clean ruthenium (0001) surface, reaction Ru(tmm)(CO)3 → C7H5O3Ru* + H* (by C-H scission; Ru(tmm)(CO)3 = tricarbonyl(trimethylenemethane)ruthenium) at a full inhibitor layer of 3-hexyne (bound by hexyne → C6H9* + ½ H2; 3.2 per nm²), surface cell area 1.57 nm² by r2SCAN+rVV10 (remark: the inhibitors move aside, over an unknown barrier) -> Bader charge of the reacting Ru atom at the transition state 0.00 e, Bader charge of the reacting C atom at the transition state -0.34 e, Bader charge of the reacting H atom at the transition state -0.03 e